DFT results

Formula & Space group & Case & Functional & Remark & Isotropic component of the germanium-73 hyperfine tensor [MHz] & ⁷³Ge axial hyperfine parameter b (defined by A∥ = a + 2b) [MHz] \\
\hline
tetragonal GeO2 & - & V_O-F_O complex, charge 0, spin 1/2, about C2v symmetry, nucleus: Ge with 4 O at 1.87 to 1.99 Å, with the most spin, mean of 2 alike & HSE06 hybrid DFT & the isotropic part lacks core polarization & -835 & -4.46 \\
diamond-cubic Ge & Fd-3m & W on Ge's site, at the measured lattice, charge 0, spin 1, about Td symmetry, nucleus: Ge with 3 Ge at 2.45 Å and 1 W at 2.48 Å, 2.48 Å from the atom with the most spin, mean of 4 alike & DD-PBE0 on HSE06 geometries & the isotropic part lacks core polarization & 12.8 & 0.50 \\